Calculated properties

crystal & system & method & remark & result \\
\hline
a 5-atom Ru cluster on bare NiAl(110) & lowest form found, unreacted with the surface & RPBE & the same calculation in r2SCAN+rVV10 missed its lab check & Eb = [n E_adatom/slab − E_cluster/slab − (n − 1) E_slab]/n 0.78 eV; dissociation energy for loss of one atom as an isolated adatom 0.94 eV; energy per atom relative to the bulk metal 1.30 eV; mean adsorption energy per atom relative to free atoms (positive = exothermic) 4.68 eV; ΔE of fission into supported clusters of size 3 and 2 2.01 eV \\
a 6-atom Cu cluster on α-cristobalite SiO2(101) with 4.9 single silanols per nm² & lowest form found, unreacted with the surface & rev-vdW-DF2 & the same calculation in r2SCAN+rVV10 missed its lab check; a cluster changed between flat and heaped in this method; the flat form isn't level & Eb = [n E_adatom/slab − E_cluster/slab − (n − 1) E_slab]/n 1.63 eV; energy per atom relative to the bulk metal 1.50 eV; mean adsorption energy per atom relative to free atoms (positive = exothermic) 2.10 eV; ΔE of fission into supported clusters of size 4 and 2 1.85 eV; ΔE of fission into supported clusters of size 3 and 3 2.86 eV \\
4-atom Mo nanocluster on a single-layer 1T-HfS₂ nanosheet & lowest total energy among the structures sampled, no cluster-surface reaction & GGA-PBEsol & the same calculation in r2SCAN+rVV10 missed its lab check; rests on an intact structure that is metastable against reacting with the surface & Eb = [n E_adatom/slab − E_cluster/slab − (n − 1) E_slab]/n 0.33 eV; dissociation energy for loss of one atom as an isolated adatom 1.53 eV; energy per atom relative to the bulk metal 2.16 eV; mean adsorption energy per atom relative to free atoms (positive = exothermic) 4.96 eV; ΔE of fission into supported clusters of size 2 and 2 3.14 eV \\
Ti_4 on clean W-terminated WC(0001) & lowest total energy among the structures sampled, no cluster-surface reaction & GGA-PBEsol & the same calculation in r2SCAN+rVV10 missed its lab check & Eb = [n E_adatom/slab − E_cluster/slab − (n − 1) E_slab]/n 0.48 eV; dissociation energy for loss of one atom as an isolated adatom 0.69 eV; energy per atom relative to the bulk metal 0.18 eV; mean adsorption energy per atom relative to free atoms (positive = exothermic) 5.65 eV; ΔE of fission into supported clusters of size 2 and 2 1.49 eV \\
2-atom Pt cluster on the Ir(111) surface & lowest total energy among the structures sampled, no cluster-surface reaction & GGA-PBEsol & the same calculation in r2SCAN+rVV10 missed its lab check & Eb = [n E_adatom/slab − E_cluster/slab − (n − 1) E_slab]/n 0.18 eV; dissociation energy for loss of one atom as an isolated adatom 0.37 eV; energy per atom relative to the bulk metal 0.83 eV \\
cluster of 4 rhodium atoms on the ruthenium (0001) surface with a quarter monolayer of oxygen ordered (2×2) in hcp hollow sites & lowest total energy among the structures sampled, no cluster-surface reaction & r²SCAN+rVV10 & this method missed its lab check; a larger cell may hold a lower, longer shape; rests on an intact structure that is metastable against reacting with the surface; the program warned about an electronic state; the slab's magnetism may be an artefact & Eb = [n E_adatom/slab − E_cluster/slab − (n − 1) E_slab]/n 0.56 eV; dissociation energy for loss of one atom as an isolated adatom 0.62 eV \\
a 2-atom Mo cluster on bare GaN(10-10) & lowest form found, unreacted with the surface & HSE06+D3(BJ)//r²SCAN+rVV10 & the same calculation in r2SCAN+rVV10 missed its lab check & Eb = [n E_adatom/slab − E_cluster/slab − (n − 1) E_slab]/n 0.94 eV; dissociation energy for loss of one atom as an isolated adatom 1.88 eV; mean adsorption energy per atom relative to free atoms (positive = exothermic) 3.52 eV \\
Fe4 cluster adsorbed on the clean (1̄11) surface of monoclinic HfO₂ & lowest total energy among the structures sampled, no cluster-surface reaction & rev-vdW-DF2 & the same calculation in r2SCAN+rVV10 missed its lab check; rests on an intact structure that is metastable against reacting with the surface & Eb = [n E_adatom/slab − E_cluster/slab − (n − 1) E_slab]/n 1.39 eV; dissociation energy for loss of one atom as an isolated adatom 2.03 eV \\
2-atom Pt cluster on clean Si(100), p(2×2) asymmetric-dimer reconstruction & lowest-energy configuration found, surface reaction allowed & r²SCAN+rVV10 & this method missed its lab check; an atom lies within the surface; it reacts with the surface, and a lower structure may well be missing & Eb = [n E_adatom/slab − E_cluster/slab − (n − 1) E_slab]/n 0.27 eV \\
5-atom Ag cluster on the Mo(110) surface & lowest total energy among the structures sampled, no cluster-surface reaction & r²SCAN+rVV10 & this method missed its lab check & Eb = [n E_adatom/slab − E_cluster/slab − (n − 1) E_slab]/n 0.17 eV; dissociation energy for loss of one atom as an isolated adatom 0.28 eV; energy per atom relative to the bulk metal -0.07 eV; mean adsorption energy per atom relative to free atoms (positive = exothermic) 3.24 eV; ΔE of fission into supported clusters of size 3 and 2 0.42 eV \\
a 4-atom Cu cluster on bare InP(110) & lowest form found, unreacted with the surface & rev-vdW-DF2 & the same calculation in r2SCAN+rVV10 missed its lab check; an atom lies within the surface; includes the cost of raising sunken adatoms to the surface; rests on an intact structure that is metastable against reacting with the surface & Eb = [n E_adatom/slab − E_cluster/slab − (n − 1) E_slab]/n 0.59 eV \\
a 6-atom Sb cluster on bare cubic TaN(100), distorted & lowest form found, unreacted with the surface & r²SCAN+rVV10 & this method missed its lab check; the slab's magnetism may be an artefact; a soft, vacancy-free slab, unlike the real crystal & Eb = [n E_adatom/slab − E_cluster/slab − (n − 1) E_slab]/n 0.51 eV; mean adsorption energy per atom relative to free atoms (positive = exothermic) 3.46 eV; ΔE of fission into supported clusters of size 4 and 2 0.21 eV; ΔE of fission into supported clusters of size 3 and 3 0.49 eV \\
a 5-atom Mo cluster on bare α-Al2O3(0001) & lowest form found, unreacted with the surface & r²SCAN+rVV10 & this method missed its lab check & Eb = [n E_adatom/slab − E_cluster/slab − (n − 1) E_slab]/n 2.24 eV; dissociation energy for loss of one atom as an isolated adatom 2.97 eV; energy per atom relative to the bulk metal 2.47 eV; mean adsorption energy per atom relative to free atoms (positive = exothermic) 3.52 eV; ΔE of fission into supported clusters of size 3 and 2 3.20 eV \\
5-atom Co cluster on the Pt(111) surface & lowest total energy among the structures sampled, no cluster-surface reaction & r²SCAN+rVV10 & this method missed its lab check; includes a change of the slab's own moment; the program warned about an electronic state & Eb = [n E_adatom/slab − E_cluster/slab − (n − 1) E_slab]/n 0.25 eV; dissociation energy for loss of one atom as an isolated adatom 0.45 eV \\
Pd_6 cluster on uncovered β-Mo₂N(001) & lowest total energy among the structures sampled, no cluster-surface reaction & r²SCAN+rVV10 & this method missed its lab check; the slab's magnetism may be an artefact & Eb = [n E_adatom/slab − E_cluster/slab − (n − 1) E_slab]/n -0.04 eV; dissociation energy for loss of one atom as an isolated adatom -0.64 eV; mean adsorption energy per atom relative to free atoms (positive = exothermic) 4.35 eV; ΔE of fission into supported clusters of size 3 and 3 0.79 eV \\
W_3/β-Si₃N₄(101̄0), NH₂ density 4.5 nm⁻², NH density 4.5 nm⁻² & lowest total energy among the structures sampled, no cluster-surface reaction & r²SCAN+rVV10 & this method missed its lab check; may include a change of the surface itself; rests on an intact structure that is metastable against reacting with the surface & Eb = [n E_adatom/slab − E_cluster/slab − (n − 1) E_slab]/n 2.79 eV; dissociation energy for loss of one atom as an isolated adatom 4.41 eV; energy per atom relative to the bulk metal 4.51 eV; mean adsorption energy per atom relative to free atoms (positive = exothermic) 3.84 eV \\